DFT results

C2/m CuAl(001) on Cmcm BaPd(010) by r2SCAN+rVV10 => work of interfacial separation 1.69 J/m^2, d_min (film–substrate) 2.53 Å, work function difference (CuAl minus BaPd) 2.32 eV